DFT results

| formula | system | functional | remark | Hirshfeld charge q(Fe) [e] | lowest CO ligand charge (Hirshfeld) [e] | highest q_Hirshfeld among the carbonyl ligands [e] | Hirshfeld charge of the trifluorophosphine ligand [e] | Hirshfeld spin on Fe | min. Hirshfeld spin pop., single carbonyl ligand |
|---|---|---|---|---|---|---|---|---|---|
| gaseous Fe(CO)3(PF3) | name: tricarbonyl(trifluorophosphine)iron | ωB97X-D3(BJ) | a ground state's spin is unsure | -0.04 | -0.03 | 0.01 | 0.04 | 1.68 | 0.01 |